Formula & Space group & Case & Theory & Remark & Computed E_g [eV] \\
\hline
monoclinic Cd2Zr3O8 & C2/m & - & HISS+SOC & - & 5.70 \\
monoclinic AuPbCl3 & Pm & - & HISS & - & 4.54 \\
rhombohedral SrCaBiBr & R3m & - & HSE06 & - & 1.15 \\
orthorhombic Al2InGaPSb3 & Amm2 & - & AM05 & - & 0.00 \\
orthorhombic Y2Co2In & Immm & same cell size and shape as Y2Ir2In & HISS & - & 0.00 \\
orthorhombic Au2SnTe3 & Cmc21 & - & r2SCAN+rVV10 & doubtful: the cells may differ in a second way, such as a distortion that only some of them made, so their differences needn't come from the stated change & 0.00 \\
trigonal WNbMo4 & P-3m1 & - & r2SCAN+rVV10 & - & 0.00 \\
orthorhombic CuSn2 & Pnnm & - & WC & - & 0.00 \\
tetragonal In2SbN & P-4m2 & - & LDA & - & 0.00 \\
orthorhombic Co9Al2Ga & Immm & - & HSEsol & doubtful: the cell isn't fully relaxed & 0.00 \\
monoclinic InGa3Sb3As & Pm & - & PBEsol & - & 0.00 \\
MgBeGe2P4 & I-4 & -1.2% biaxial strain in the (001) plane & r²SCAN & - & 1.43 \\